Relaxed structures from a DFT study of these cases:
- tricarbonyl(trimethylenemethane)ruthenium adsorbed on a full inhibitor layer of 3-hexyne (bound by hexyne + H* → C6H11*; 2.8 per nm²) on wurtzite CoO(0001) with 5.7 bridging OH per nm² (a model of cobalt's native oxide)
- the reaction Ru(tmm)(CO)3 → C7H5O3Ru* + H* (by C-H scission, and then H2O leaves to the gas; Ru(tmm)(CO)3 = tricarbonyl(trimethylenemethane)ruthenium) at a full inhibitor layer of 3-hexyne (bound by hexyne + H* → C6H11*; 2.8 per nm²) on wurtzite CoO(0001) with 5.7 bridging OH per nm² (a model of cobalt's native oxide)
- the reaction O-H* + Ru(tmm)(CO)3 → O-Ru(CO)3(tmm·H)* (Ru(tmm)(CO)3 = tricarbonyl(trimethylenemethane)ruthenium) at a full inhibitor layer of 3-hexyne (bound by hexyne + H* → C6H11*; 2.8 per nm²) on wurtzite CoO(0001) with 5.7 bridging OH per nm² (a model of cobalt's native oxide)
- the reaction Ru(tmm)(CO)3 → Ru(tmm)(CO)2* + CO (Ru(tmm)(CO)3 = tricarbonyl(trimethylenemethane)ruthenium) at a full inhibitor layer of 3-hexyne (bound by hexyne + H* → C6H11*; 2.8 per nm²) on wurtzite CoO(0001) with 5.7 bridging OH per nm² (a model of cobalt's native oxide)
- tricarbonyl(trimethylenemethane)ruthenium adsorbed on a full inhibitor layer of 3-hexyne (bound by hexyne + H* → C6H11*; 2.8 per nm²), less one molecule per cell, on wurtzite CoO(0001) with 5.7 bridging OH per nm² (a model of cobalt's native oxide)
- the reaction O-H* + Ru(tmm)(CO)3 → O-Ru(CO)3(tmm·H)* (Ru(tmm)(CO)3 = tricarbonyl(trimethylenemethane)ruthenium) at a full inhibitor layer of 3-hexyne (bound by hexyne + H* → C6H11*; 2.8 per nm²), less one molecule per cell, on wurtzite CoO(0001) with 5.7 bridging OH per nm² (a model of cobalt's native oxide)
- the reaction Ru(tmm)(CO)3 → Ru(tmm)(CO)2* + CO (Ru(tmm)(CO)3 = tricarbonyl(trimethylenemethane)ruthenium) at a full inhibitor layer of 3-hexyne (bound by hexyne + H* → C6H11*; 2.8 per nm²), less one molecule per cell, on wurtzite CoO(0001) with 5.7 bridging OH per nm² (a model of cobalt's native oxide)
- the reaction Ru(tmm)(CO)3 → C7H5O3Ru* + H* (by C-H scission, and then H2O leaves to the gas; Ru(tmm)(CO)3 = tricarbonyl(trimethylenemethane)ruthenium) at a full inhibitor layer of 3-hexyne (bound by hexyne + H* → C6H11*; 2.8 per nm²), less one molecule per cell, on wurtzite CoO(0001) with 5.7 bridging OH per nm² (a model of cobalt's native oxide)

They can include metastable forms and reference structures, such as a clean host or a free molecule. Learned potentials proposed many of the starting structures, and made any amorphous part.

A slab (C24Co48H56O56), relaxed in r2SCAN+rVV10 with the first 40 atoms held:
184
Lattice="12.7368 0 0 -6.3684 11.0304 0 0 0 27.5" pbc="T T F"
H 1.754 0.906 6
H 8.122 0.905 6.001
H 0.161 3.662 6
H 6.529 3.664 6.001
H -1.429 6.42 6.001
H 4.937 6.42 6
H -3.023 9.176 6.001
H 3.343 9.177 6.001
O 1.616 0.841 6.953
O 7.983 0.842 6.953
O 4.662 0.851 7.036
O 11.029 0.853 7.035
O 0.023 3.599 6.952
O 3.07 3.609 7.035
O 6.391 3.6 6.953
O 9.437 3.61 7.036
O -1.568 6.356 6.953
O 1.477 6.366 7.035
O 4.799 6.357 6.953
O 7.845 6.368 7.035
O -3.161 9.113 6.953
O -0.115 9.124 7.035
O 3.206 9.114 6.953
O 6.253 9.125 7.036
Co -0.131 1.685 7.573
Co 6.237 1.686 7.574
Co -1.722 4.443 7.574
Co 4.645 4.444 7.574
Co -3.314 7.199 7.574
Co 3.053 7.201 7.574
Co -4.906 9.958 7.574
Co 1.461 9.959 7.574
Co 3.227 1.888 7.74
Co 9.595 1.89 7.74
Co 1.635 4.645 7.739
Co 8.002 4.647 7.74
Co 0.044 7.403 7.741
Co 6.411 7.405 7.739
Co -1.549 10.16 7.74
Co 4.818 10.162 7.739
O 6.329 1.817 9.539
O -0.095 1.88 9.515
O -1.662 4.642 9.522
O 4.791 4.566 9.501
O -3.21 7.349 9.522
O 3.16 7.328 9.537
O 1.546 10.045 9.523
O -4.847 10.143 9.49
O 3.242 1.797 9.68
O 9.522 1.873 9.694
O 1.625 4.587 9.697
O 7.937 4.642 9.703
O 0.027 7.322 9.718
O 6.369 7.403 9.694
O -1.539 10.117 9.691
O 4.746 10.168 9.706
Co 7.911 0.86 10.145
Co 1.534 0.966 10.074
Co -0.071 3.724 10.137
Co 4.761 6.396 10.15
Co -3.226 9.225 10.065
Co 6.341 3.641 10.23
Co 3.139 9.167 10.202
Co 3.245 3.652 10.293
Co 9.535 3.726 10.343
Co -1.638 6.454 10.258
Co 6.355 9.256 10.341
Co 4.808 0.903 10.439
Co 11.111 0.984 10.389
Co 1.626 6.425 10.393
Co 7.964 6.496 10.37
Co 0.008 9.169 10.414
O 1.486 0.983 11.974
O -3.339 9.262 11.954
O 7.991 0.675 12.056
O -0.086 3.756 12.073
O 4.848 6.192 12.056
O 3.184 9.077 12.142
O 3.307 3.595 12.235
O 6.402 3.563 12.172
O -1.646 6.442 12.209
O 9.515 3.745 12.321
O 6.319 9.286 12.316
O 4.835 0.884 12.428
O 11.072 1.046 12.393
O 1.688 6.358 12.409
O 7.92 6.549 12.36
O -0.051 9.121 12.384
Co -4.798 10.248 12.718
Co 0.026 1.937 12.76
Co 1.628 4.428 12.761
Co 3.395 7.263 12.837
Co -3.184 7.533 12.812
Co 6.53 1.729 12.861
Co 9.355 1.866 12.879
Co -1.604 4.638 12.893
Co 7.864 4.654 12.866
Co 6.228 7.4 12.852
Co 1.627 9.982 12.9
Co 4.648 10.162 12.863
Co 3.093 1.775 12.985
Co 4.876 4.496 12.953
Co 0.012 7.245 12.956
Co -1.777 10.031 13.003
O 1.483 2.727 14.007
O 2.715 0.082 14.108
O 7.93 2.031 14.24
O 4.803 7.595 14.196
O -2.364 8.612 14.217
H 0.203 4.502 14.622
H 7.871 2.859 14.739
H 2.572 5.326 14.687
H -1.675 8.136 14.712
H 4.751 8.426 14.693
H 2.255 8.63 14.703
H 5.493 3.201 14.785
O 7.496 4.827 14.806
O 4.306 10.276 14.808
C -0.849 4.569 14.903
O -0.486 6.889 14.878
H -1.161 2.45 15.018
H 1.504 2.649 14.965
C 2 9.664 14.983
C 5.201 4.225 15.064
H -0.1 9.337 15.196
C 6.34 5.012 15.349
C -1.195 5.873 15.264
C 3.132 10.425 15.336
H -3.224 6.507 15.437
H -4.628 9.146 15.424
H -5.702 10.526 15.457
C -3.646 10.983 15.459
H 4.441 1.073 15.577
C -1.349 3.345 15.631
C 2.951 5.373 15.717
H 10.301 3.389 15.751
H 3.37 6.373 15.839
C 0.707 9.807 15.761
H 0.441 10.867 15.817
H 3.477 3.302 15.887
C -4.788 10.117 15.916
H 9.848 1.357 16.045
C 3.975 4.273 15.973
H 6.912 6.931 16.042
C -2.422 6.156 16.099
C 3.697 0.543 16.176
C 9.463 0.418 16.439
H 2.087 5.272 16.379
C 6.319 6.087 16.404
H -2.783 5.222 16.527
H 5.308 6.444 16.584
H 8.447 0.599 16.782
H -2.009 8.179 16.785
H 0.417 3.11 16.876
C -0.67 3.16 16.989
H 4.286 4.342 17.024
H 0.938 8.111 17.081
C -2.195 7.188 17.199
C 0.742 9.184 17.155
H 5.023 10.9 17.259
C -5.027 9.905 17.403
H 6.083 0.995 17.49
H -0.996 2.246 17.487
H 7.951 5.184 17.518
H 6.852 9.243 17.541
H -0.885 4.008 17.645
C 3.987 10.971 17.59
C 3.974 0.511 17.657
H 5.047 2.395 17.739
C 6.935 5.535 17.696
H -0.21 9.316 17.673
H -1.346 6.918 17.831
H -3.084 7.25 17.83
H 1.522 9.63 17.773
H -4.171 9.445 17.892
H 3.683 9.985 17.948
H -5.25 10.842 17.916
C 5.196 1.351 18.018
H -2.22 10.514 17.998
H 6.354 4.697 18.087
H 3.117 0.872 18.235
H 10.303 0.634 18.43
H 6.968 6.311 18.464
H 5.403 1.31 19.089

A slab (C24Co48H56O56), relaxed in r2SCAN+rVV10 with the first 40 atoms held:
184
Lattice="12.7368 0 0 -6.3684 11.0304 0 0 0 27.5" pbc="T T F"
H 1.754 0.906 6
H 8.122 0.905 6.001
H 0.161 3.662 6
H 6.529 3.664 6.001
H -1.429 6.42 6.001
H 4.937 6.42 6
H -3.023 9.176 6.001
H 3.343 9.177 6.001
O 1.616 0.841 6.953
O 7.983 0.842 6.953
O 4.662 0.851 7.036
O 11.029 0.853 7.035
O 0.023 3.599 6.952
O 3.07 3.609 7.035
O 6.391 3.6 6.953
O 9.437 3.61 7.036
O -1.568 6.356 6.953
O 1.477 6.366 7.035
O 4.799 6.357 6.953
O 7.845 6.368 7.035
O -3.161 9.113 6.953
O -0.115 9.124 7.035
O 3.206 9.114 6.953
O 6.253 9.125 7.036
Co -0.131 1.685 7.573
Co 6.237 1.686 7.574
Co -1.722 4.443 7.574
Co 4.645 4.444 7.574
Co -3.314 7.199 7.574
Co 3.053 7.201 7.574
Co -4.906 9.958 7.574
Co 1.461 9.959 7.574
Co 3.227 1.888 7.74
Co 9.595 1.89 7.74
Co 1.635 4.645 7.739
Co 8.002 4.647 7.74
Co 0.044 7.403 7.741
Co 6.411 7.405 7.739
Co -1.549 10.16 7.74
Co 4.818 10.162 7.739
O 6.33 1.834 9.539
O -0.099 1.882 9.509
O -1.665 4.646 9.518
O 4.791 4.57 9.507
O 3.159 7.332 9.535
O -3.213 7.351 9.524
O 1.537 10.049 9.522
O -4.843 10.143 9.486
O 3.245 1.818 9.683
O 9.509 1.874 9.688
O 1.64 4.581 9.7
O 7.931 4.645 9.709
O 0.027 7.322 9.719
O 6.368 7.406 9.694
O -1.543 10.12 9.69
O 4.738 10.165 9.704
Co 1.537 0.971 10.053
Co -0.068 3.73 10.12
Co 4.759 6.401 10.15
Co -3.227 9.225 10.075
Co 7.901 0.862 10.151
Co 3.128 9.171 10.204
Co 6.335 3.649 10.258
Co 3.258 3.662 10.333
Co 9.533 3.726 10.335
Co -1.641 6.455 10.258
Co 6.354 9.262 10.332
Co 4.811 0.91 10.428
Co 11.102 0.986 10.371
Co 1.628 6.422 10.387
Co 7.961 6.501 10.374
Co 0.004 9.172 10.415
O 1.484 0.973 11.947
O -3.343 9.258 11.964
O 7.971 0.667 12.058
O -0.089 3.753 12.051
O 4.847 6.22 12.059
O 3.15 9.079 12.143
O 6.399 3.582 12.209
O -1.649 6.438 12.208
O 3.351 3.626 12.289
O 9.527 3.73 12.31
O 6.309 9.308 12.307
O 4.84 0.894 12.409
O 11.044 1.044 12.367
O 1.693 6.336 12.404
O 7.912 6.568 12.369
O -0.063 9.121 12.384
Co -0.001 1.919 12.714
Co -4.803 10.253 12.717
Co 1.628 4.407 12.753
Co 7.894 4.667 12.842
Co 3.372 7.264 12.837
Co 6.22 7.429 12.848
Co -3.177 7.534 12.822
Co 4.623 10.165 12.838
Co 6.525 1.736 12.877
Co 9.334 1.858 12.883
Co -1.598 4.631 12.892
Co 0.019 7.241 12.932
Co 1.603 9.987 12.931
Co 3.095 1.779 12.956
Co 4.915 4.559 13.014
Co -1.781 10.042 13.009
O 1.432 2.662 13.948
O 2.76 0.086 14.07
O 4.772 7.663 14.173
O -2.343 8.607 14.229
O 7.92 2.002 14.257
H 0.206 4.442 14.596
H 7.865 2.853 14.722
H -1.639 8.136 14.706
H 4.71 8.503 14.654
H 2.302 8.654 14.696
O 7.699 4.718 14.811
O 4.306 10.348 14.782
H 1.473 2.616 14.907
C -0.837 4.548 14.893
H 2.497 4.714 14.923
O -0.416 6.864 14.852
H -1.204 2.44 15.038
C 2.022 9.673 15.007
H 5.376 3.541 15.075
C 5.338 4.636 15.178
H 4.609 1.092 15.335
C 6.617 5.212 15.319
C -1.131 5.863 15.26
H -0.053 9.269 15.343
C 2.85 0.038 15.426
C 3.151 10.445 15.356
H -3.101 6.598 15.494
H -4.579 9.289 15.505
C -1.374 3.348 15.636
H -5.586 10.71 15.61
H 10.275 3.423 15.742
H 7.632 7.028 15.746
C 2.9 4.494 15.918
H 4.12 6.235 15.918
C 0.782 9.723 15.879
C 3.892 0.64 16.028
H 2.984 3.406 16.016
C -4.654 10.269 15.997
H 0.492 10.765 16.039
H 9.8 1.366 16.125
C 4.243 5.165 16.094
C -2.317 6.182 16.134
C 6.831 6.428 16.186
H 5.936 7.044 16.23
C 9.503 0.388 16.504
H -2.722 5.259 16.543
H 2.172 4.857 16.647
H -1.746 8.153 16.848
H 8.506 0.492 16.926
H 0.366 3.03 16.899
C -0.714 3.168 17.004
H 1.147 7.934 17.035
H 6.142 1.784 17.06
H 4.547 5.054 17.142
C -2.003 7.173 17.249
C 0.962 8.997 17.212
H 5.149 10.975 17.175
C 4.312 0.685 17.47
H -1.109 2.306 17.54
C -4.765 10.075 17.501
H 4.8 2.799 17.574
H -0.866 4.057 17.622
H 8.129 5.351 17.562
C 7.235 5.973 17.595
C 4.133 10.95 17.569
C 5.283 1.834 17.736
H 7.134 9.409 17.719
H -1.56 10.774 17.747
H 0.077 9.081 17.846
H 1.809 9.398 17.77
H -1.17 6.829 17.864
H -2.876 7.293 17.893
H -3.863 9.627 17.918
H 3.926 9.925 17.886
H -4.953 11.015 18.022
H 3.456 0.779 18.139
H 6.441 5.391 18.065
H 7.438 6.837 18.23
H 10.451 0.559 18.452
H 5.658 1.809 18.76

A slab (C31Co48H62O59Ru), relaxed in r2SCAN+rVV10 with the first 40 atoms held:
201
Lattice="12.7368 0 0 -6.3684 11.0304 0 0 0 30" pbc="T T F"
H 1.754 0.906 6
H 8.122 0.905 6.001
H 0.161 3.662 6
H 6.529 3.664 6.001
H -1.429 6.42 6.001
H 4.937 6.42 6
H -3.023 9.176 6.001
H 3.343 9.177 6.001
O 1.616 0.841 6.953
O 7.983 0.842 6.953
O 4.662 0.851 7.036
O 11.029 0.853 7.035
O 0.023 3.599 6.952
O 3.07 3.609 7.035
O 6.391 3.6 6.953
O 9.437 3.61 7.036
O -1.568 6.356 6.953
O 1.477 6.366 7.035
O 4.799 6.357 6.953
O 7.845 6.368 7.035
O -3.161 9.113 6.953
O -0.115 9.124 7.035
O 3.206 9.114 6.953
O 6.253 9.125 7.036
Co -0.131 1.685 7.573
Co 6.237 1.686 7.574
Co -1.722 4.443 7.574
Co 4.645 4.444 7.575
Co -3.314 7.199 7.574
Co 3.053 7.201 7.575
Co -4.906 9.958 7.574
Co 1.461 9.959 7.574
Co 3.227 1.888 7.74
Co 9.595 1.89 7.74
Co 1.635 4.645 7.739
Co 8.002 4.647 7.74
Co 0.044 7.403 7.741
Co 6.411 7.405 7.74
Co -1.549 10.16 7.74
Co 4.818 10.162 7.739
O -0.086 1.92 9.496
O 4.789 4.532 9.52
O -1.675 4.662 9.513
O -3.212 7.349 9.525
O 3.166 7.351 9.528
O 1.54 10.105 9.542
O -4.824 10.152 9.482
O 6.315 1.794 9.554
O 3.216 1.83 9.673
O 9.461 1.856 9.693
O 1.646 4.595 9.698
O 7.882 4.623 9.711
O 0.031 7.338 9.719
O 6.374 7.393 9.683
O -1.545 10.09 9.69
O 4.755 10.155 9.691
Co 1.525 0.975 10.07
Co -0.069 3.764 10.123
Co 4.76 6.383 10.104
Co -3.233 9.216 10.096
Co 3.124 9.193 10.185
Co 7.864 0.879 10.296
Co 11.105 0.996 10.284
Co 6.318 3.59 10.307
Co 9.517 3.726 10.288
Co -1.634 6.468 10.262
Co 6.378 9.253 10.306
Co 4.764 0.894 10.402
Co 3.237 3.655 10.365
Co 1.635 6.436 10.377
Co 7.964 6.484 10.359
Co 0.024 9.184 10.419
O 1.439 0.967 11.957
O -0.119 3.828 12.046
O 4.873 6.214 12.012
O -3.341 9.262 11.994
O 3.172 9.143 12.124
O -1.625 6.479 12.211
O 7.891 0.809 12.253
O 11.068 1.05 12.258
O 6.381 3.425 12.272
O 3.296 3.609 12.322
O 9.501 3.768 12.258
O 6.377 9.28 12.266
O 4.651 0.848 12.355
O 1.729 6.379 12.379
O 7.965 6.544 12.351
O 0.031 9.157 12.403
Co -0.027 1.976 12.68
Co 4.71 10.177 12.745
Co 9.419 1.899 12.802
Co 1.592 4.452 12.8
Co 7.832 4.637 12.758
Co 3.429 7.306 12.775
Co 6.28 7.404 12.808
Co -4.78 10.272 12.771
Co 4.903 4.537 12.921
Co -1.644 4.67 12.904
Co 0.055 7.26 12.924
Co -3.151 7.541 12.86
Co -1.725 10.001 12.93
Co 3.003 1.766 13.032
Co 1.672 10.051 13.028
Co 6.287 1.619 13.136
O 1.302 2.73 13.955
O 4.854 7.667 14.118
O -2.294 8.67 14.237
O 2.477 0.211 14.276
H 2.73 8.658 14.475
H 0.068 4.437 14.583
H 2.557 5.652 14.635
H 4.86 8.502 14.605
O 8.699 2.16 14.685
O 7.664 4.63 14.722
H -1.583 8.232 14.733
O 4.567 10.47 14.673
H 7.871 1.6 14.821
H 8.37 3.079 14.831
O -0.395 6.899 14.834
H 1.327 2.444 14.883
H 5.252 3.677 14.876
C -0.952 4.614 14.93
H -0.397 10.828 14.861
C 6.16 0.88 14.999
C 2.396 9.543 15.034
C 5.305 4.762 15.064
H -1.418 2.537 15.164
H 2.719 3.97 15.184
C 6.614 5.21 15.241
C -1.124 5.946 15.319
H -4.344 9.139 15.295
C 3.502 10.352 15.386
C 2.813 5.01 15.491
C 2.142 0.159 15.58
H 0.518 8.706 15.619
H 6.834 9.872 15.645
C -1.487 3.463 15.748
H 7.83 6.846 15.781
H -2.877 7.017 15.842
C -4.846 9.864 15.946
H 2.95 2.023 15.98
H 10.187 3.597 15.957
C 4.218 5.3 15.972
H 4.337 6.376 16.086
C 1.389 9.157 16.094
C 6.954 6.332 16.179
C 5.786 1.248 16.285
H 2.056 5.2 16.255
C -2.159 6.354 16.335
H 6.144 7.055 16.257
C 2.358 1.211 16.404
H 9.946 1.16 16.413
H 6.805 3.17 16.463
H 2.318 7.277 16.585
H 1.016 10.043 16.604
C 9.916 0.099 16.667
H -2.706 5.48 16.68
H 0.345 3.137 16.831
H 12.047 0.071 17.009
C 6.111 2.508 16.96
C -0.713 3.288 17.048
H 4.331 4.862 16.973
C 1.964 8.168 17.102
H -1.198 10.319 17.065
H -1.067 8.025 17.191
H 2.639 10.957 17.243
C 5.246 0.346 17.313
H 5.279 3.036 17.415
C -4.691 9.399 17.386
H 8.038 4.957 17.473
C -1.543 7.1 17.518
H 7.731 8.362 17.471
C 4.77 10.768 17.507
H -1.065 2.432 17.624
C 7.273 5.729 17.556
H 2.812 8.596 17.642
H -0.801 4.175 17.68
H -3.646 9.457 17.698
H 4.846 9.69 17.669
H 4.358 0.714 17.808
H 1.223 7.857 17.84
C 2.024 1.356 17.871
H 2.07 3.538 17.892
H 0.948 1.254 18.039
H 6.387 5.274 18.002
H -0.787 6.494 18.021
H -5.289 9.975 18.09
H 7.64 6.49 18.244
H -2.315 7.352 18.246
Ru 7.006 1.103 18.311
C 2.482 2.693 18.446
H 3.569 2.781 18.412
H 11.081 0.222 18.484
H 2.482 0.565 18.471
C 8.544 2.219 18.695
O 9.363 2.978 18.955
C 1.159 10.546 19.309
H 2.18 2.795 19.489
C 5.992 1.749 19.698
O 1.372 9.659 20.001
O 5.357 2.165 20.56

A slab (C31Co48H62O59Ru), relaxed in r2SCAN+rVV10 with the first 40 atoms held:
201
Lattice="12.7368 0 0 -6.3684 11.0304 0 0 0 30" pbc="T T F"
H 1.754 0.906 6
H 8.122 0.905 6.001
H 0.161 3.662 6
H 6.529 3.664 6.001
H -1.429 6.42 6.001
H 4.937 6.42 6
H -3.023 9.176 6.001
H 3.343 9.177 6.001
O 1.616 0.841 6.953
O 7.983 0.842 6.953
O 4.662 0.851 7.036
O 11.029 0.853 7.035
O 0.023 3.599 6.952
O 3.07 3.609 7.035
O 6.391 3.6 6.953
O 9.437 3.61 7.036
O -1.568 6.356 6.953
O 1.477 6.366 7.035
O 4.799 6.357 6.953
O 7.845 6.368 7.035
O -3.161 9.113 6.953
O -0.115 9.124 7.035
O 3.206 9.114 6.953
O 6.253 9.125 7.036
Co -0.131 1.685 7.573
Co 6.237 1.686 7.574
Co -1.722 4.443 7.574
Co 4.645 4.444 7.575
Co -3.314 7.199 7.574
Co 3.053 7.201 7.575
Co -4.906 9.958 7.574
Co 1.461 9.959 7.574
Co 3.227 1.888 7.74
Co 9.595 1.89 7.74
Co 1.635 4.645 7.739
Co 8.002 4.647 7.74
Co 0.044 7.403 7.741
Co 6.411 7.405 7.74
Co -1.549 10.16 7.74
Co 4.818 10.162 7.739
O -0.087 1.922 9.496
O 4.789 4.532 9.52
O -1.677 4.663 9.513
O -3.213 7.349 9.525
O 3.166 7.352 9.528
O 1.539 10.105 9.542
O -4.824 10.153 9.482
O 6.315 1.794 9.554
O 3.215 1.83 9.673
O 9.46 1.857 9.693
O 1.645 4.596 9.698
O 7.882 4.623 9.711
O 0.031 7.338 9.719
O 6.374 7.393 9.683
O -1.545 10.09 9.69
O 4.755 10.155 9.691
Co 1.524 0.977 10.069
Co -0.07 3.767 10.123
Co 4.759 6.383 10.105
Co -3.233 9.217 10.096
Co 3.124 9.194 10.186
Co 7.863 0.879 10.296
Co 11.105 0.997 10.282
Co 6.317 3.59 10.307
Co 9.516 3.726 10.289
Co -1.636 6.469 10.263
Co 6.378 9.253 10.305
Co 4.763 0.894 10.401
Co 3.237 3.656 10.365
Co 1.636 6.436 10.378
Co 7.964 6.484 10.359
Co 0.024 9.183 10.42
O 1.436 0.966 11.957
O -0.12 3.83 12.046
O 4.873 6.213 12.013
O -3.341 9.261 11.994
O 3.171 9.144 12.125
O -1.626 6.479 12.212
O 7.89 0.807 12.252
O 11.067 1.051 12.257
O 6.38 3.423 12.272
O 3.296 3.61 12.322
O 9.501 3.767 12.259
O 6.375 9.279 12.265
O 4.647 0.848 12.353
O 1.729 6.38 12.38
O 7.964 6.543 12.352
O 0.029 9.157 12.404
Co -0.028 1.978 12.678
Co 4.71 10.179 12.743
Co 9.417 1.898 12.802
Co 1.591 4.454 12.801
Co 7.831 4.636 12.758
Co 3.43 7.308 12.775
Co 6.28 7.403 12.809
Co -4.782 10.271 12.768
Co 4.903 4.536 12.922
Co -1.646 4.67 12.906
Co 0.055 7.26 12.924
Co -3.151 7.541 12.86
Co -1.726 10.003 12.934
Co 3 1.768 13.031
Co 1.671 10.05 13.033
Co 6.286 1.617 13.133
O 1.301 2.732 13.955
O 4.855 7.664 14.122
O -2.296 8.671 14.239
O 2.476 0.21 14.274
H 2.737 8.66 14.477
H 0.064 4.439 14.584
H 2.567 5.667 14.635
H 4.862 8.501 14.605
O 8.699 2.153 14.687
O 7.665 4.621 14.723
H -1.584 8.234 14.734
O 4.57 10.474 14.672
H 7.872 1.592 14.821
H 8.369 3.072 14.833
O -0.396 6.901 14.835
H 1.326 2.444 14.883
H 5.253 3.67 14.877
C -0.956 4.616 14.932
H -0.399 10.817 14.854
C 6.157 0.869 14.993
C 2.402 9.544 15.037
C 5.307 4.755 15.065
H -1.42 2.539 15.17
H 2.711 3.981 15.178
C 6.617 5.202 15.243
C -1.125 5.949 15.322
H -4.352 9.139 15.294
C 3.507 10.353 15.388
C 2.814 5.019 15.489
C 2.139 0.16 15.578
H 0.533 8.69 15.626
H 6.829 9.877 15.644
C -1.489 3.466 15.753
H 7.838 6.835 15.782
H -2.87 7.028 15.854
C -4.851 9.867 15.944
H 2.949 2.024 15.977
H 10.185 3.599 15.963
C 4.221 5.293 15.975
H 4.349 6.367 16.099
C 1.398 9.153 16.099
C 6.958 6.324 16.179
C 5.78 1.235 16.278
H 2.058 5.214 16.252
C -2.155 6.358 16.342
H 6.151 7.051 16.254
C 2.356 1.213 16.401
H 9.941 1.159 16.419
H 6.801 3.157 16.465
H 2.361 7.292 16.601
H 1.015 10.038 16.604
C 9.922 0.097 16.671
H -2.707 5.486 16.684
H 0.345 3.148 16.834
H 12.056 0.09 16.999
C 6.104 2.494 16.958
H 4.328 4.846 16.972
C -0.713 3.295 17.052
C 1.983 8.176 17.114
H -1.204 10.305 17.056
H -1.051 8.019 17.203
C 5.238 0.332 17.305
H 2.652 10.945 17.251
H 5.27 3.022 17.408
C -4.699 9.4 17.385
H 8.036 4.949 17.479
C -1.531 7.095 17.527
H 7.709 8.367 17.471
C 4.785 10.777 17.502
H -1.061 2.437 17.628
C 7.273 5.724 17.558
H -0.805 4.181 17.684
H 2.817 8.62 17.663
H -3.653 9.444 17.695
H 4.873 9.699 17.66
H 4.348 0.698 17.796
H 1.24 7.85 17.843
C 2.022 1.359 17.868
H 2.083 3.54 17.879
H 0.946 1.259 18.037
H 6.384 5.274 18.004
H -0.779 6.482 18.026
H -5.288 9.984 18.089
H 7.642 6.486 18.245
Ru 6.993 1.087 18.312
H -2.3 7.349 18.258
C 2.483 2.696 18.442
H 3.571 2.775 18.419
H 11.099 0.227 18.481
H 2.48 0.567 18.468
C 8.534 2.198 18.701
O 9.357 2.953 18.96
C 1.136 10.527 19.312
H 2.171 2.805 19.481
C 5.985 1.737 19.701
O 1.342 9.645 20.012
O 5.35 2.156 20.562
